Simulation summary

When rhombohedral Cd1 Te5 Zn4 [R3m] is calculated with Stillinger-Weber (force field), the shear modulus (Hill average) is 20.39 GPa, the Young's modulus (Hill average) is 53.88 GPa, the elastic constant C11 is 83.05 GPa, the elastic constant C12 is 37.82 GPa, the elastic constant C13 is 33.38 GPa and the elastic constant C33 is 77.48 GPa.
When orthorhombic Al3 Cu6 Mo2 Ta1 [Cmmm] is calculated with MACE-MPA-0 (machine-learned potential), the shear modulus (Hill average) is 57.45 GPa, the Young's modulus (Hill average) is 154.8 GPa, the highest zone-centre vibration of the computed cell is 318.3 cm⁻¹, the energy of mixing from TaCu2Al and MoCu2Al in the P4/mmm structure is -22.67 meV/atom, the Poisson's ratio (Hill average) is 0.348 and the longitudinal speed of sound in a polycrystal is 5.334 km/s.
We ran PET-OMat-S (machine-learned potential) on monoclinic As5 Cu2 Ge4 Sb1 [Cm] and found that its shear modulus (Hill average) is 24.55 GPa, its Young's modulus (Hill average) is 64.41 GPa, its highest zone-centre vibration of the computed cell is 249.8 cm⁻¹, its energy of mixing from CuGe2As3 and CuGe2Sb3 in the Imm2 structure is 10.37 meV/atom, its Poisson's ratio (Hill average) is 0.312 and its longitudinal speed of sound in a polycrystal is 4.119 km/s.
We ran PET-MAD-S 1.6 (machine-learned potential) on monoclinic Ge2 Si1 Ti3 Zn6 [C2/m] and found that its shear modulus (Hill average) is 55.78 GPa, its Young's modulus (Hill average) is 142.5 GPa, its highest zone-centre vibration of the computed cell is 316.3 cm⁻¹, its energy of mixing from TiZn2Si and TiZn2Ge in the P4/mmm structure is 0.537 meV/atom, its Poisson's ratio (Hill average) is 0.277 and its longitudinal speed of sound in a polycrystal is 5.171 km/s.
We ran PET-MAD-S 1.6+D3(BJ) (machine-learned potential) on KLiSe [P-6m2] and found that its shear modulus (Hill average) is 18.52 GPa, its Young's modulus (Hill average) is 44.72 GPa, its elastic constant C11 is 61.58 GPa, its elastic constant C12 is 16.37 GPa, its elastic constant C13 is 8.05 GPa and its elastic constant C33 is 45.36 GPa.
We ran MACE-MPA-0 (machine-learned potential) on tetragonal Cr1 Pd4 [I4/m] (remark: not the ground state) and found that its shear modulus (Hill average) is 56.02 GPa, its Young's modulus (Hill average) is 149.5 GPa, its elastic constant C11 is 213.7 GPa, its elastic constant C12 is 110.7 GPa, its elastic constant C13 is 130.9 GPa and its elastic constant C33 is 182.7 GPa.
We ran DFT-PBEsol on cubic Co1 Nb1 Pb1 [F-43m] and found that its shear modulus (Hill average) is 67.44 GPa, its Young's modulus (Hill average) is 177.5 GPa, its elastic constant C11 is 291.1 GPa, its elastic constant C12 is 96.19 GPa and its elastic constant C44 is 52.50 GPa.
When trigonal Cd5 Cu1 [P-3m1] is calculated with PET-MAD-S 1.6 (machine-learned potential), the shear modulus (Hill average) is 6.91 GPa, the Young's modulus (Hill average) is 19.84 GPa, the elastic constant C11 is 75.05 GPa, the elastic constant C12 is 61.57 GPa, the elastic constant C13 is 51.67 GPa and the elastic constant C33 is 46.95 GPa.
We ran DFT (r2SCAN) on orthorhombic Si1 Sn1 [I2₁2₁2₁] and found that its shear modulus (Hill average) is 41.68 GPa, its Young's modulus (Hill average) is 102.8 GPa, its Poisson's ratio (Hill average) is 0.233, its Vickers hardness (empirical estimate) is 6.294 GPa and its longitudinal speed of sound in a polycrystal is 5.133 km/s.
When monoclinic In1 La1 N3 Sc1 [P2/m] is calculated with MACE-MPA-0 (machine-learned potential), the shear modulus (Hill average) is 65.27 GPa, the Young's modulus (Hill average) is 168.4 GPa, the Poisson's ratio (Hill average) is 0.290, the longitudinal speed of sound in a polycrystal is 5.812 km/s, the transverse speed of sound in a polycrystal is 3.160 km/s and the elastic Debye temperature is 431.1 K.
We ran PET-OMat-S (machine-learned potential) on ZnGeN2 [R-3m] and found that its shear modulus (Hill average) is 69.89 GPa, its Young's modulus (Hill average) is 187.1 GPa, its elastic constant C11 is 407.0 GPa, its elastic constant C12 is 113.0 GPa, its elastic constant C13 is 77.28 GPa and its elastic constant C33 is 390.9 GPa.
We ran MACE-MPA-0 (machine-learned potential) on rhombohedral C2 Li1 Lu1 O6 [R-3] and found that its shear modulus (Hill average) is 27.18 GPa, its Young's modulus (Hill average) is 70.77 GPa, its elastic constant C11 is 136.7 GPa, its elastic constant C12 is 47.30 GPa, its elastic constant C13 is 21.94 GPa and its elastic constant C33 is 95.20 GPa.
We ran PET-OMat-S (machine-learned potential) on trigonal Al2 Fe3 Ge1 [P-3m1] and found that its shear modulus (Hill average) is 90.37 GPa, its Young's modulus (Hill average) is 230.9 GPa, its elastic constant C11 is 312.3 GPa, its elastic constant C12 is 114.0 GPa, its elastic constant C13 is 92.95 GPa and its elastic constant C33 is 332.7 GPa.
When rhombohedral Cs1 Rb1 S1 [R-3m] is calculated with PET-OMAD-S (machine-learned potential), the shear modulus (Hill average) is 5.93 GPa, the Young's modulus (Hill average) is 15.81 GPa, the elastic constant C11 is 22.39 GPa, the elastic constant C12 is 11.71 GPa, the elastic constant C13 is 12.71 GPa and the elastic constant C33 is 22.65 GPa.
When Mg2Cu3In [Cmmm] is calculated with PET-OMat-S (machine-learned potential), the shear modulus (Hill average) is 34.03 GPa, the Young's modulus (Hill average) is 88.62 GPa, the Poisson's ratio (Hill average) is 0.302, the longitudinal speed of sound in a polycrystal is 4.417 km/s, the transverse speed of sound in a polycrystal is 2.353 km/s and the elastic Debye temperature is 311.0 K.
We ran PET-MAD-S 1.6 (machine-learned potential) on orthorhombic Nb1 P2 V1 [Pmc2₁] and found that its shear modulus (Hill average) is 99.52 GPa, its Young's modulus (Hill average) is 240.0 GPa, its Poisson's ratio (Hill average) is 0.206, its longitudinal speed of sound in a polycrystal is 6.831 km/s, its transverse speed of sound in a polycrystal is 4.157 km/s and its elastic Debye temperature is 556.4 K.
When rhombohedral Al3 N7 Sc4 [R-3m] is calculated with DFT-PBEsol, the shear modulus (Hill average) is 166.2 GPa, the Young's modulus (Hill average) is 401.3 GPa, the elastic constant C11 is 457.2 GPa, the elastic constant C12 is 127.8 GPa, the elastic constant C13 is 91.61 GPa and the elastic constant C33 is 516.8 GPa.
When cubic As1 Ba2 O6 Y1 [Fm-3m] is calculated with PET-OMat-S (machine-learned potential), the shear modulus (Hill average) is 82.47 GPa, the Young's modulus (Hill average) is 205.7 GPa, the elastic constant C11 is 245.2 GPa, the elastic constant C12 is 80.95 GPa, the elastic constant C44 is 82.70 GPa and the Poisson's ratio (Hill average) is 0.247.
We ran MACE-MPA-0 (machine-learned potential) on rhombohedral Cd4 Sn1 Te5 [R-3m] and found that its shear modulus (Hill average) is 17.65 GPa, its Young's modulus (Hill average) is 46.60 GPa, its elastic constant C11 is 66.34 GPa, its elastic constant C12 is 31.63 GPa, its elastic constant C13 is 32.05 GPa and its elastic constant C33 is 64.46 GPa.
When monoclinic Ba3 Cl2 I1 P3 Sr3 [Cm] is calculated with PET-OMat-S (machine-learned potential), the shear modulus (Hill average) is 14.80 GPa, the Young's modulus (Hill average) is 37.43 GPa, the highest zone-centre vibration of the computed cell is 240.9 cm⁻¹, the energy of mixing from BaSrPCl and BaSrPI in the R3m structure is 13.61 meV/atom, the Poisson's ratio (Hill average) is 0.265 and the longitudinal speed of sound in a polycrystal is 3.495 km/s.
When tetragonal As4 Be1 Mg1 Si2 [I-4] is calculated with SevenNet-l3i5 (machine-learned potential), the shear modulus (Hill average) is 24.67 GPa, the Young's modulus (Hill average) is 65.65 GPa, the elastic constant C11 is 85.18 GPa, the elastic constant C12 is 53.42 GPa, the elastic constant C13 is 54.14 GPa and the elastic constant C33 is 87.23 GPa.
We ran DFT-PBEsol on orthorhombic Al1 As5 In4 [Imm2] and found that its shear modulus (Hill average) is 28.74 GPa, its Young's modulus (Hill average) is 74.08 GPa, its Poisson's ratio (Hill average) is 0.289, its Vickers hardness (empirical estimate) is 4.340 GPa, its longitudinal speed of sound in a polycrystal is 4.275 km/s and its transverse speed of sound in a polycrystal is 2.330 km/s.
When rhombohedral Ba1 In2 P2 [R-3m] is calculated with DFT-PBEsol, the shear modulus (Hill average) is 32.71 GPa, the Young's modulus (Hill average) is 81.40 GPa, the elastic constant C11 is 101.7 GPa, the elastic constant C12 is 23.70 GPa, the elastic constant C13 is 31.75 GPa and the elastic constant C33 is 99.64 GPa.
We ran PET-OMat-S (machine-learned potential) on hexagonal Ag1 Al1 C2 V4 [P-6m2] and found that its shear modulus (Hill average) is 83.32 GPa, its Young's modulus (Hill average) is 211.3 GPa, its elastic constant C11 is 290.9 GPa, its elastic constant C12 is 84.37 GPa, its elastic constant C13 is 92.60 GPa and its elastic constant C33 is 249.2 GPa.